Crystal	Method	Energy referenced to the starting point [eV]
Si: silicon with 2 B and 1 Pt added, and 1 Si removed, in charge state −2, structure bae8dd	DFT (r2SCAN)	0.27